When LiKTa2O6 (#146) is calculated with SevenNet-0+D3(BJ) (machine-learned potential), the E_f is -2.72 eV atom⁻¹.
When WMoO6 (P4cc) is calculated with rSCAN (remark: doubtful: it includes the strain energy of another functional's geometry), the E_f is -2.22 eV atom⁻¹.